Crystal, Case, Theory, Remark, Result
bare Ru(0001), "reaction Ru(dmpd)2 → C14H21Ru* + H* (by C-H scission; Ru(dmpd)2 = bis(2,4-dimethylpentadienyl)ruthenium) at a full inhibitor layer of aniline (bound by aniline → C6H6N* + ½ H2; 1.9 per nm²), less one molecule per cell,, 1.57 nm² cell", optB88-vdW//r2SCAN+rVV10, not checked against measurements, "transition-state level, with the zero of energy at the separated reactants -1.73 eV; activation barrier from the adsorbed state 0.09 eV; change in transition-state energy due to the inhibitor (inhibited − uninhibited, most favorable site on each) 0.88 eV; reaction energy before product desorption, relative to the separated reactants -2.46 eV"
non-crystalline Si3N4 with 4.3 surface NH2 and 4.3 surface NH per square nanometer, "reaction Mo(CO)6 → Mo(CO)5* + CO at a full inhibitor layer of CF3COOH (bound by CF3COOH + NH2* → C2O2F3* + NH3; 3.4 per nm²), less one molecule per cell,, 1.16 nm² of surface per supercell", ωB97M-V//r2SCAN+rVV10, not checked against measurements; its edge-sharing tetrahedra may be unusually reactive; one patch of a glass that a learned potential made; the slab has a lower form, "transition-state level, with the zero of energy at the separated reactants 0.65 eV; activation barrier from the adsorbed state 1.37 eV; change in transition-state energy due to the inhibitor (inhibited − uninhibited, most favorable site on each) 0.08 eV; reaction energy before product desorption, relative to the separated reactants -0.11 eV; reaction energy to the fully separated products, referenced to the separated reactants 0.03 eV"
OCH3-terminated α-cristobalite SiO2(101) (4.9 OCH3/nm²), "reaction OMe* + BuSH → SBu* + MeOH (BuSH = butanethiol), 1.63 nm² of surface per supercell", ωB97M-V//r2SCAN+rVV10 with a CCSD(T) cluster correction, r2SCAN+rVV10 missed its lab check on barriers, "transition-state level, with the zero of energy at the separated reactants 1.49 eV"
a-Al2O3 (7.2 OH/nm²), "reaction [C2H3O2]* + Mo(C6H6)2 → [C2H3O2]Mo(C6H6)* + C6H6 at a full inhibitor layer of acetic acid (bound by AcOH + OH* → C2H3O2* + H2O; 5.4 per nm²), 1.11 nm² of surface per supercell", HSE06-D3(BJ)//r2SCAN+rVV10, "not checked against measurements; a structure isn't fully relaxed; from a constrained structure, not a true saddle; one patch of a glass that a learned potential made; the reference layer relaxed to a lower form; the slab has a lower form", "transition-state level, with the zero of energy at the separated reactants 1.13 eV"